Simulation summary

compound	space group	method	remark	result
WSSe/W0.5Mo0.5S2 van der Waals heterostructure	-	HSE06 with r2SCAN's spin-orbit shift	-	calculated Eg(Mo0.5W0.5S2) 2.05 eV; calculated Eg(WSSe) 1.90 eV
Ge0.96875Si0.03125/Si heterojunction grown on Si0.5Ge0.5(001)	-	HSE06 + spin-orbit coupling	-	Ec(Si) - Ec(Si0.03125Ge0.96875) -0.681 eV; Ev(Si0.03125Ge0.96875) - Ev(Si) 0.754 eV; calculated Eg(Si0.03125Ge0.96875) 0.719 eV; calculated Eg(Si) 0.793 eV
P63mc CdBr2(0001) [4H polytype] on P-3m1 PtS2(0001)	-	r2SCAN+rVV10 with HSE06 band edges	-	Ev(CdBr2) - Ev(PtS2) -2.01 eV; Ec(CdBr2) - Ec(PtS2) 0.677 eV
Ti8Pt5Be11	Pmm2, #25	r2SCAN meta-GGA	the magnetic order is undecided	largest atomic magnetic moment 0.59 Bohr magnetons; μ_0M_s 0.00 T; abs(P(EF)) 0.00 %; magnetic energy difference ΔE = E_other − EFM (lowest-energy other order) -1.6 meV per magnetic atom
1L WS2/Y(0001) interface	-	r2SCAN+rVV10 with HSE06 band edges	this method failed a lab check: a barrier's change between two contacts, against spectra	Schottky barrier to the conduction band 0.521 eV; Schottky barrier to the valence band 1.55 eV
I4/mmm Li2CN2(101) on P63/mmc InSe(0001)	-	r2SCAN+rVV10 with HSE06 band edges	-	Ev(Li2CN2) - Ev(InSe) 0.406 eV; Ec(Li2CN2) - Ec(InSe) 4.20 eV
fluorite CaF2(111)/rhombohedral RbPrSe2(0001)	-	r2SCAN+rVV10 with HSE06 band edges	4f levels left out	Ev(CaF2) - Ev(RbPrSe2) -7.31 eV; Ec(CaF2) - Ec(RbPrSe2) -0.328 eV
cubic Na2S(111)/hexagonal GaS(0001) interface	-	r2SCAN+rVV10	-	separation work 0.206 J/m2; closest atomic contact across the interface 2.96 Å; interface dipole Δ -0.240 eV
cubic BaF2(110)/orthorhombic Ag2GeS3(110)	-	r2SCAN+rVV10 with HSE06 band edges	-	Ev(BaF2) - Ev(Ag2GeS3) -3.28 eV; Ec(BaF2) - Ec(Ag2GeS3) 3.93 eV
In0.3125Ga0.6875N/In0.125Al0.875N on ZnO(0001)	-	HSE06 + spin-orbit coupling	this method failed a lab check: barrier for holes	Ev(In0.3125Ga0.6875N) - Ev(In0.125Al0.875N) 0.713 eV
tetragonal TiSb2(101)/antifluorite Na2Te(110)	-	r2SCAN+rVV10 with HSE06 band edges	this method failed a lab check: a barrier's change between two metals on one substrate	Schottky barrier to the conduction band 0.930 eV; Schottky barrier to the valence band 1.79 eV
cubic NaCl(100)/cubic SnTe(100) interface	-	r2SCAN+rVV10	-	separation work 0.242 J/m2; closest atomic contact across the interface 3.42 Å; interface dipole Δ -0.0425 eV